Computed values

GaCu3S4 (I-42m) by Boltzmann equation in r2SCAN (remark: without scattering by electrons; metallic, and in good metals electrons carry most of the heat; the lattice part leaves out scattering by electrons, so may be too high) => charge-carrier thermal conductivity LσT at room temperature calculated with r²SCAN 26.00 W/(m·K), κ_L anisotropy (max/min) at room temperature from the r²SCAN phonon BTE 1.07, lowest directional κ_L at room temperature (r2SCAN, phonon BTE) 20.91 W/(m·K), Tr(κ_L)/3 at room temperature from DFT (r2SCAN) and the Boltzmann transport equation 21.42 W/(m·K)
InHf2N (P63/mmc) by Boltzmann equation in r2SCAN (remark: without scattering by electrons; metallic, and in good metals electrons carry most of the heat; the lattice part leaves out scattering by electrons, so may be too high) => charge-carrier thermal conductivity LσT at room temperature calculated with r²SCAN 31.00 W/(m·K), κ_L anisotropy (max/min) at room temperature from the r²SCAN phonon BTE 1.91, lowest directional κ_L at room temperature (r2SCAN, phonon BTE) 11.31 W/(m·K), Tr(κ_L)/3 at room temperature from DFT (r2SCAN) and the Boltzmann transport equation 18.15 W/(m·K), r2SCAN orientationally averaged lattice thermal conductivity κ_lat for 20 nm grains at room temperature 6.02 W/(m·K)
Sc2SiTe (R-3m) by hybrid DFT (HSE06) (remark: without scattering by electrons; metallic, and in good metals electrons carry most of the heat; the lattice part leaves out scattering by electrons, so may be too high) => charge-carrier thermal conductivity LσT at room temperature calculated with r²SCAN 34.00 W/(m·K), lattice thermal conductivity along the a axis at room temperature from the Boltzmann transport equation with HSE06 8.41 W/(m·K), lattice thermal conductivity along the b axis at room temperature from the Boltzmann transport equation with HSE06 8.41 W/(m·K), κ_L,c (300 K, BTE, HSE06) 8.31 W/(m·K), isotopically pure mean κ_L at room temperature (HSE06, BTE) 8.74 W/(m·K), lattice thermal conductivity along the most conductive direction at room temperature from the Boltzmann transport equation with HSE06 8.41 W/(m·K)
AgY2S (Cmcm) by Boltzmann equation in r2SCAN (remark: without scattering by electrons; metallic, and in good metals electrons carry most of the heat; the lattice part leaves out scattering by electrons, so may be too high) => charge-carrier thermal conductivity LσT at room temperature calculated with r²SCAN 18.00 W/(m·K), κ_L anisotropy (max/min) at room temperature from the r²SCAN phonon BTE 3.79, lowest directional κ_L at room temperature (r2SCAN, phonon BTE) 1.80 W/(m·K), isotropic average of the lattice thermal conductivity at room temperature at the r2SCAN level 4.64 W/(m·K)
1T-zirconium ditelluride (P-3m1) by Boltzmann equation in r2SCAN+rVV10 (remark: without scattering by electrons; metallic, and in good metals electrons carry most of the heat; the lattice part leaves out scattering by electrons, so may be too high) => electronic contribution to the thermal conductivity (WF law, PBEsol with SOC, 300 K) 13.00 W/(m·K), κ_L anisotropy (max/min) at room temperature from the r²SCAN phonon BTE 5.62, lowest directional κ_L at room temperature (r2SCAN, phonon BTE) 1.58 W/(m·K), direction-averaged lattice thermal conductivity κ_L at room temperature from dispersion-corrected r2SCAN 6.5 W/(m·K)